DFT results

compound & space group & method & remark & mean electron mass [electron masses] \\
\hline
Ra3CaO4 & Cmmm & optPBE-vdW & - & 0.54 \\
CaBeSi$_{2}$As$_{4}$ & I$\bar{4}$, tetragonal & DFT (r2SCAN) & doubtful & 0.26 \\
RbSr2O6I & R-3 & TASK & - & 0.93 \\
CaSnBr$_{4}$ & C2/m, monoclinic & rVV10 & - & 0.54 \\
Ba$_{2}$ZrPbO$_{6}$ & I4/m, tetragonal & DFT (PBEsol) & - & 0.37 \\
GaB2P2Sb & P3m1 & DFT (r2SCAN) & - & 0.33 \\
MgAu$_{2}$O$_{4}$ & I4$_{1}$/a, tetragonal & DFT (r2SCAN) & doubtful: two programs disagree under PBEsol & 3.84 \\
monoclinic In2TeSSe & Cc & WC & - & 0.21 \\
ilmenite-type CaPbO$_{3}$ & - & DFT-LDA & - & 0.34 \\
CsTlBr2 & R-3m & DFT-LDA & - & 0.44 \\
Al3SbS4Se2 & Cm & LAK & - & 1.49 \\
Ca$_{3}$GaAsO$_{3}$ & P6$_{3}$/mmc, hexagonal & DFT-LDA & - & 0.16 \\